DFT results

Zn2NF (zinc nitride fluoride) (Pna2_1) by r2SCAN+rVV10 => net magnetic moment μ 0.00 μB per atom
LaRh2Ge2 (I4/mmm) by phonons alone in PBEsol, at 300 K => electron mean free path λ (300 K) 7.5 nm
cubic perovskite rubidium tin triiodide by r2SCAN+rVV10 => calculated energy gap 0.24 eV
Hg3(BO3)2 (R-3c) by r2SCAN with independent particles and HSE06's gap, at 589 nm => Δn at 589 nm (for hν < direct Eg) 0.284, refractive index at 589 nm (for photon energies below the direct gap) 1.99
SrGeO3 (strontium metagermanate) (P-1) by G0W0 from r2SCAN, before the exciton => calculated G0W0 band gap without excitonic effects 6.55 eV
Sc2Ni4Pd2B (P4/mmm) by r2SCAN, from the optical spectrum => intraband plasma frequency 2.76 eV
YSn2TaO6 (Fm-3m) by HSE06 => calculated energy gap 2.64 eV
CdUO4 (R-3m) by r2SCAN+U => density ρ 9.10 g/cm^3, E_compound − E_competing phases 20 meV per atom
LuTe3 (lutetium tritelluride) (Cmcm) by LDA => density ρ 8.40 g/cm^3, DOS(EF) 0.25 per eV per atom
Ba2N (dibarium nitride) (R-3m) by r2SCAN+D3 => width of the photon-energy interval showing hyperbolic behaviour 0.32 eV, chroma √(a*² + b*²) 5, lightness in CIE L*a*b* colour space 60, a* (redness/greenness) -4, colour coordinate b* -3, lowest plasma energy ħω_p over all polarisations 0.69 eV
fergusonite lutetium orthoniobate (C2/c) by r²SCAN (remark: without LO-TO splitting) => maximum zone-center phonon frequency (no LO-TO splitting) 812 cm⁻¹
KC4N3 (potassium tricyanomethide) (P-1) by r²SCAN => formation enthalpy 0.09 eV per atom